{"compound": "aluminum nitride (AlN)", "system": "nearest-neighbor Y_{Al}–V_{N} pair, charge +1, atom: Al with 3 N at 1.84 to 1.89 Å, 2.0 Å from the defect", "method": "r2SCAN ΔSCF", "remark": "such values missed their lab check, which had only other elements", "Al 2p core-level shift relative to the perfect crystal [eV]": 0.53, "initial-state component of the aluminum 2p XPS chemical shift, referenced to the defect-free host [eV]": 0.97, "final-state contribution to the Al 2p core-level shift relative to the perfect crystal [eV]": -0.44}
{"compound": "Al2O3-on-silicon system with (001) substrate orientation", "system": "Al atom (bonded to 4 O at 1.72 to 1.90 Å; 3.2 Å from the defect's centre; 5.9 Å into the amorphous Al2O3 from the other interface) at an O vacancy (charge +2; 6.7 Å into the amorphous Al2O3 from the interface) in a stack", "method": "r2SCAN ΔSCF on HSE06 geometries", "remark": "atoms' shifts narrowly missed their lab check; one small model of the interface; includes a wider rearrangement of the stack; atoms move off their sites; a final state kept from drawing electrons into an empty level; the frozen core made Al's shifts 12% off in test molecules", "defect-induced shift in the Al 2p binding energy of the same atom [eV]": 1.24}
{"compound": "corundum (alumina)", "system": "nearest-neighbor N_{O}–Si_{Al} pair, charge -2, atom: Al with 5 O at 1.77 to 2.13 Å and 1 N at 1.91 Å, 1.9 Å from the defect", "method": "HSE06 ΔSCF on r2SCAN geometries", "remark": "such values missed their lab check, which had only other elements", "Al 2p core-level shift relative to the perfect crystal [eV]": -1.38}
{"compound": "4H-silicon carbide", "space_group": "P6_3mc, no. 186", "system": "nearest-neighbor Al_{Si}–B_{Si} pair, 4H polytype, charge 0, on the Si site with 4 C at 1.88 to 1.89 Å and the Si site with 4 C at 1.89 to 1.90 Å, atom: Al with 4 C at 1.97 to 2.05 Å, part of the defect", "method": "r2SCAN ΔSCF", "remark": "such values missed their lab check, which had only other elements", "Al 2p binding energy minus that of aluminum substituting for silicon in charge state -1 [eV]": 0.63, "Al 2p BE shift due to initial-state effects, relative to the Al-on-Si defect at q = -1 [eV]": 0.78, "final-state contribution to the Al 2p core-level shift relative to Al on the Si site in charge state -1 [eV]": -0.15}
{"compound": "Al2O3 on As-terminated In0.5Ga0.5As(001)", "system": "Al atom (bonded to 5 O at 1.84 to 2.12 Å and 1 As at 2.73 Å; bonded to the added O; 1.4 Å into the amorphous Al2O3 from the interface) at an As dangling bond (backed by one Al, one Ga and one In) with added OH (charge -1; spin moment 1 μB; 0.1 Å into the In0.5Ga0.5As from the interface) in a stack", "method": "HSE06 ΔSCF", "remark": "atoms' shifts narrowly missed their lab check; one small model of the interface; the alloy is an ordered stand-in; the mean of any spin-split line; the passivant doesn't stay bonded at the defect; the defect has rebonded away from its first site; the frozen core made Al's shifts 12% off in test molecules", "core-level shift (CLS) of Al 2p from its mean binding energy inside the pristine (defect-free) amorphous Al2O3 [eV]": -0.77}
{"compound": "Al2O3 layer on the 4H-SiC(0001) surface", "system": "Al atom (bonded to 1 O at 1.79 Å, 1 C at 1.99 Å and 2 Al at 2.57 to 2.59 Å; 1.2 Å from the defect's centre; 1.2 Å into the amorphous Al2O3 from the interface at the C face (000-1) of 4H-SiC) at an O vacancy (charge -1; spin moment 1 μB; 1.8 Å into the amorphous Al2O3 from the interface at the C face (000-1) of 4H-SiC) in a stack", "method": "PBEsol ΔSCF on HSE06 geometries", "remark": "atoms' shifts narrowly missed their lab check; one small model of the interface; the mean of any spin-split line; the frozen core made Al's shifts 12% off in test molecules", "core-level shift (CLS) of Al 2p from its mean binding energy inside the pristine (defect-free) amorphous Al2O3 [eV]": -2.45}
{"compound": "aluminum arsenide (AlAs)", "system": "nearest-neighbor Te_{As}–H_{i} pair, charge 0, atom: Al with 1 H at 1.67 Å, 3 As at 2.43 Å and 1 Te at 3.13 Å, 1.7 Å from the defect", "method": "HSE06 ΔSCF on r2SCAN geometries", "remark": "such values missed their lab check, which had only other elements; one k-point can split like atoms by about 0.3 eV", "Al 2p core-level shift relative to the perfect crystal [eV]": -0.35}